DFT results

When hexagonal Y$_{6}$MnAl$_{2}$ [P$\bar{6}$2m] is calculated with r2SCAN, the field gradient Vzz (Mn) is 4.07 ×10²¹ V/m², the field gradient's asymmetry (Mn) is 0.00, the quadrupole coupling size (Mn) is 32.5 MHz, the highest NQR line (Mn) is 9.75 MHz, the field gradient Vzz (Al) is 3.47 ×10²¹ V/m² and the field gradient's asymmetry (Al) is 0.00.

When tetragonal RbLiS [P4/nmm] is calculated with r2SCAN, the field gradient Vzz (Rb) is 1.05 ×10²¹ V/m², the field gradient's asymmetry (Rb) is 0.00, the quadrupole coupling size (Rb) is 3.40 MHz, the highest NQR line (Rb) is 1.70 MHz, the field gradient Vzz (Li) is 0.097 ×10²¹ V/m² and the field gradient's asymmetry (Li) is 0.00.